Li2PtGe3 (P63/mmc), spin-orbit: if heavy | Eliashberg theory (on r²SCAN's linear response, with PBEsol's spin-orbit correction) | coherence length ξ of the defect-free superconductor from r2SCAN, with any correction for spin-orbit interaction: 2064 nm | λ × mean-squared phonon energy from r2SCAN (SOC correction included, if any): 107 meV²
chalcopyrite ZnGeN<sub>2</sub>, temperature: 300, grain: 20 | HSE06 | lattice thermal conductivity (LTC) along the highest-LTC direction, HSE06-BTE, 300 K: 70.49 W/m·K | average isotopically pure lattice thermal conductivity at 300 K (BTE, HSE06): 71.64 W/m·K | four-phonon scattering fraction for heat-carrying phonons at 300 K (BTE, HSE06): 3.4 % | phonon mean free path at 50% cumulative lattice thermal conductivity at 300 K (BTE, HSE06): 310.0 nm | κ<sub>L</sub> along a at 300 K (HSE06, BTE): 62.82 W/m·K | lattice thermal conductivity κ<sub>b</sub> at 300 K from HSE06 BTE calculations: 62.82 W/m·K